Computed values

Formula  Space group  Method  Result
BeCrN2  R3m  DFT (r2SCAN)  ΔE vs. competing phases 168 meV per atom
rock-salt ThSb  -  r2SCAN+rVV10  ΔE vs. competing phases -46 meV per atom
TeO2  P21/c  r2SCAN+rVV10  ΔE vs. competing phases 40 meV per atom
CuMoTe2S6  P1  r2SCAN+rVV10  ΔE vs. competing phases 49 meV per atom; electronic density of states at the Fermi level N(EF) 0.16 per eV per atom
Zr7C2  P63/mmc  DFT (r2SCAN)  ΔE vs. competing phases 41 meV per atom; E_coh 6.57 eV/atom; electronic density of states at the Fermi level N(EF) 0.54 per eV per atom
AuAl5Si4  Cmcm  DFT (r2SCAN)  ΔE vs. competing phases 134 meV per atom
Sc3O5  P1  DFT (r2SCAN)  ΔE vs. competing phases 92 meV per atom; E_coh 6.81 eV/atom
BaHg2(AsO4)2  P-1  DFT (r2SCAN)  ΔE vs. competing phases 30 meV per atom
Ga3S7  Cc  r2SCAN+rVV10  ΔE vs. competing phases 24 meV per atom; E_coh 3.65 eV/atom
V2GaSn  Cmmm  DFT (r2SCAN)  ΔE vs. competing phases 112 meV per atom; E_coh 3.96 eV/atom; electronic density of states at the Fermi level N(EF) 0.71 per eV per atom
La2CoN2  I4/mmm  DFT (r2SCAN)  ΔE vs. competing phases 57 meV per atom; electronic density of states at the Fermi level N(EF) 0.34 per eV per atom
Au5SbS4  P-1  r2SCAN+rVV10  ΔE vs. competing phases 45 meV per atom; E_coh 3.50 eV/atom